First-principles data

compound; symmetry; case; method; result
trigonal Ba6RuAg; P-31c; ruthenium-99 Mössbauer spectra; DFT (r2SCAN); "ruthenium isomer shift referenced to metallic ruthenium 0.13 mm/s; eQV_zz(Ru) 0.01 mm/s; principal component of the electric field gradient at the ruthenium site 0.129 ×10²¹ V/m²; Ru-site field-gradient asymmetry parameter 0.00"
orthorhombic CrFeRuGa; Imm2; ruthenium-99 Mössbauer spectra; DFT (r2SCAN); "ruthenium isomer shift referenced to metallic ruthenium -0.23 mm/s; eQV_zz(Ru) 0.28 mm/s; principal component of the electric field gradient at the ruthenium site 3.55 ×10²¹ V/m²; Ru-site field-gradient asymmetry parameter 0.32"
La6Mg2CoRu; Fm-3m; 99Ru Mössbauer spectrum; DFT (r2SCAN); "ruthenium isomer shift referenced to metallic ruthenium 0.14 mm/s; eQV_zz(Ru) 0.00 mm/s"